Computed values

ferroelectric NbLiO3 in R3c, H at an interstitial site, defect formation energy minimized over growth conditions
functional: r²SCAN with HSE06 band edges
ΔH_f (E_F = E_VBM + E_g/2): -0.10 eV

CdAg2SiTe2Se2 in C2, P dopant on a Si site, defect formation energy minimized over growth conditions
functional: r²SCAN+rVV10 with HSE06 band edges
remark: further charges may be stable
ΔH_f (E_F = E_VBM + E_g/2): 1.06 eV